[PBEsol+SOC] Rh (metallic rhodium), (111) surface plane, 4.4 Å thick layer: density of states at the Fermi level = 1.710 states/eV per atom
[DFT (PBEsol)] hexagonal C2 Si1 Zr1 in P63mc, (10-10) surface plane, 11.4 Å thick layer: electron affinity = 3.0 eV
[DFT (LDA)] TiBr3 in R-3, sheet, 1 layer: net moment = 0.2 μB per atom
[PET-OMAD-S (machine-learned potential)] triclinic Ge6 S2 Se1 Te3 in P1, neutral vacancy on the Ge sublattice (site 5 of 6), 24-atom supercell, referenced to the pure elements: defect formation energy = 0.3 eV
[PBE+D3(BJ)] 1T-hafnium diselenide in P-3m1, Nb dopant on a Hf site, site fraction 1/9 (remark: doubtful): net spin moment of the cell = 0.320 μB, largest spin moment on one atom = 0.136 μB
[DFT (r2SCAN)] orthorhombic Hf1 O8 Ti2 V1 in Cmmm (remark: doubtful): spin polarisation near the Fermi level = 99.67 %
[DFT (PBE)] tetragonal Ba1 Br1 Cl1 in P4/nmm, (100) surface plane, 7.4 Å thick layer: electron affinity = 2.4 eV
[PBE+D3(BJ)] rhombohedral In2 Se1 Te1 in R3m, freestanding sheet, 3-layer-thick film: mean distance to the nearest neighbour = 2.747 Å, height between the outermost atoms = 22.45 Å, mean spacing of the layers = 8.491 Å
[DFT (PBE)] triclinic C1 N7 Zr8 in P-1, neutral vacancy on the Zr sublattice (site 2 of 4), 32-atom supercell, referenced to the pure elements: defect formation energy = 3.0 eV
[r2SCANh] rhombohedral Li8SnO6 (octalithium stannate) in R-3, Pb dopant on a Li site (3-fold site), 12.5% Pb doping: calculated widest gap near the Fermi level = 1.140 eV, calculated gap between filled and empty levels = 0.743 eV, net spin moment of the cell = 0.990 μB, largest spin moment on one atom = 0.323 μB
[DFT (PBE)] hcp cadmium metal, (10-11) surface plane, 7.1 Å thick layer: mean distance to the nearest neighbour = 2.990 Å, shortest distance between two atoms = 2.986 Å
[PBE+D3(BJ)] trigonal As1 Br1 Cd2 in P3m1: density of states within about 0.2 eV of the Fermi level = 0.141 states/eV per atom
[DFT (PBE)] ZrS2 (zirconium(IV) sulfide), freestanding sheet, biaxial strain ε∥ = +1%: ionization potential = 6.5 eV
[PET-OMat-S (machine-learned potential)] InAs (indium(III) arsenide): bulk modulus = 49 GPa [measured: bulk modulus = 59.1 GPa (300 K, average of literature values)]
[DFT (PBEsol)] tetragonal Ba1 Ge1 Li2 Se4 in I-42m: bulk modulus = 36 GPa
[DFT (LDA)] Nb5C2N3 in P-6m2, Ti substituting for Nb (next to 3 C and 3 N), 20% Ti: density of states within about 0.4 eV of the Fermi level = 0.482 states/eV per atom, net spin moment of the cell = 0.006 μB, largest spin moment on one atom = 0.003 μB